DFT results

Formula & Method & Remark & Result \\
\hline
Zr in place of one Cu atom 1.2 Å below the Cu(110) surface & r²SCAN+rVV10 on rescaled rev-vdW-DF2 geometries & the same calculation in rev-vdW-DF2 missed its lab check on pure metals & substitution energy (Zr taken from solid Zr, Cu returned to solid Cu) 0.22 eV; segregation energy (from the like site 3.7 Å deep, negative if this site is favored) -0.44 eV \\
reaction Hf(CH3O)(MeCp)(CH3)* → Hf(CH3O)(CH3)* + (MeCp)* on Si-terminated HfSi(210) (axes b < c < a) & harmonic transition-state theory on RPBE//rev-vdW-DF2 & the barrier may be too low, as DFT didn't follow the whole path; a much lower path may exist & log10 of the forward rate constant in s⁻¹ (200 °C) -4.1; log10 of the forward rate constant in s⁻¹ (300 °C) -1.0; log10 of the forward rate constant in s⁻¹ (400 °C) 1.2; log10 of the backward rate constant in s⁻¹ (300 °C, per site at unit coverages) 7.1 \\